DFT results

Within HSE, O incorporated on the N sublattice neighboring Al incorporated on the B sublattice in h-boron nitride (at the measured lattice, charge 0, spin 1/2, about Cs symmetry, nucleus: N with 3 B at 1.45 to 1.51 Å and 1 Al at 2.26 Å, 1.51 Å from the atom with the most spin) is found to have a net p spin on the atom (in its PAW sphere) of 0.050 electrons. Ir incorporated on the Zr sublattice in monoclinic zirconium dioxide (P2₁/c, #14) (charge +3, spin 2, about C1 symmetry, nucleus: O with 1 Ir at 1.98 Å and 3 Zr at 2.21 to 2.46 Å, 1.98 Å from the atom with the most spin) was studied in HSE, where its net p spin on the atom (in its PAW sphere) equals 0.104 electrons. Within HSE, the H interstitial neighboring Mg incorporated on the Ti sublattice in rutile titania (P4₂/mnm, #136) (charge 0, spin 1/2, about C1 symmetry, nucleus: O with 3 Ti at 1.93 to 1.99 Å, 2.72 Å from the atom with the most spin) (remark: this charge is never the stable one) is found to have a net p spin on the atom (in its PAW sphere) of 0.028 electrons. N on O's site next to a vacancy of Al in theta-Al2O3 (C2/m) (charge -3, spin 1/2, on the Al site with 4 O at a mean 1.77 Å and the O site with 3 Al at a mean 1.83 Å, about Cs symmetry, nucleus: O with 4 Al at 1.78 to 2.06 Å, 2.56 Å from the atom with the most spin) was studied in HSE, where its net p spin on the atom (in its PAW sphere) equals 0.014 electrons. Within HSE, N incorporated on the O sublattice neighboring Ge incorporated on the Ga sublattice in beta-gallium(III) oxide (charge +1, spin 1/2, on the Ga site with 4 O at a mean 1.84 Å and the O site with 3 Ga at a mean 1.87 Å, about C1 symmetry, nucleus: N with 1 Ge at 1.83 Å and 2 Ga at 1.91 to 2.01 Å, part of the defect and with the most spin) is found to have a net p spin on the atom (in its PAW sphere) of 0.569 electrons. Ge on La's site next to Si on La's site in hexagonal La2O3 (P-3m1) (charge -1, spin 1/2, about C1 symmetry, nucleus: O with 3 La at 2.24 to 2.32 Å, 3.15 Å from the atom with the most spin) was studied in HSE (remark: this charge is never the stable one), where its net p spin on the atom (in its PAW sphere) equals 0.011 electrons. Y incorporated on the Hf sublattice neighboring F incorporated on the O sublattice in polar orthorhombic hafnia (Pca2₁, #29) (charge +1, spin 1/2, on the O site with 3 Hf at a mean 2.10 Å, about C1 symmetry, nucleus: O with 2 Hf at 2.12 to 2.17 Å, 1 Y at 2.36 Å and 1 O at 2.39 Å, with the most spin) was studied in HSE (remark: the electron may be partly the host's own), where its net p spin on the atom (in its PAW sphere) equals 0.562 electrons. Bi incorporated on the Y sublattice in cubic yttria (Ia3̄, #206) (charge -3, spin 1/2, on the Y site with 6 O at a mean 2.28 Å, about C1 symmetry, nucleus: O with 4 Y at 2.23 to 2.33 Å, 3.49 Å from the atom with the most spin) was studied in HSE (remark: this charge is never the stable one), where its net p spin on the atom (in its PAW sphere) equals 0.014 electrons. A Ge-site vacancy neighboring Sb incorporated on the Ge sublattice in rutile germania (charge -2, spin 1/2, about C1 symmetry, nucleus: O with 3 Ge at 1.86 to 1.92 Å, 2.56 Å from the atom with the most spin) was studied in HSE, where its net p spin on the atom (in its PAW sphere) equals 0.018 electrons. Within HSE, Ga on Hf's site next to a vacancy of O in HfZrO4 (Pc) (polar orthorhombic phase, Hf and Zr in alternate (001) planes, charge 0, spin 1/2, on the O site with 2 Hf and 1 Zr at a mean 2.11 Å, about C1 symmetry, nucleus: O with 1 Ga at 2.06 Å, 2 Zr at 2.14 to 2.28 Å and 1 Hf at 2.21 Å, 2.06 Å from the atom with the most spin) (remark: this charge is never the stable one) is found to have a net p spin on the atom (in its PAW sphere) of 0.030 electrons. Ge incorporated on the Al sublattice neighboring B incorporated on the Al sublattice in aluminum nitride (charge 0, spin 1/2, about C1 symmetry, nucleus: N with 3 Al at 1.85 to 1.89 Å and 1 Ge at 2.03 Å, 2.03 Å from the atom with the most spin) was studied in HSE (remark: this charge is never the stable one), where its net p spin on the atom (in its PAW sphere) equals 0.104 electrons. La on Zr's site in ZrSiO4 (I41/amd) (charge 0, spin 1/2, about C1 symmetry, nucleus: O with 1 Si at 1.59 Å, 1 Zr at 2.13 Å and 1 La at 2.46 Å, 2.43 Å from the atom with the most spin) was studied in HSE (remark: the defect's images may have set the spin's place), where its net p spin on the atom (in its PAW sphere) equals 0.077 electrons.